Computed values

perovskite SrZrO3 with 1 Bi for Sr and 1 Li for Sr in 8 formula units, lowest arrangement found, stress-free, space group Pm by DFT (LDA) (remark: not checked against measurements) => computed bandgap energy 3.6 eV
B3-type AlN with cation-site occupancies of 16.7% Be and 16.7% Sn, stress-free, one quasi-random Al32Be8Sn8N48 cell by DFT-PBEsol (remark: the same calculation in HSE06 missed its lab check) => computed bandgap energy (counting any defect levels) 2.2 eV
monoclinic (P21/c) HfO2 with Ho on 6.25% of the cation sites and compensating vacancies on 1.56% of the O sites, stress-free, one quasi-random Hf30Ho2O63 cell by HSE06 on r2SCAN+rVV10 geometries (remark: not checked against measurements; 4f levels left out) => computed bandgap energy (counting any defect levels) 5.4 eV
layered hexagonal AlN alloyed with B and Lu (16.7% and 16.7% of the cation sublattice, respectively), flat layers imposed, stress-free, one quasi-random Al32B8Lu8N48 cell by DFT (LDA) (remark: the same calculation in HSE06 missed its lab check) => computed bandgap energy (counting any defect levels) 2.4 eV